Calculated properties

* Pd2PtHg2O8 (#12): r2SCAN mean distance d_avg of the 5 nearest atoms from the Hg site 2.347 Å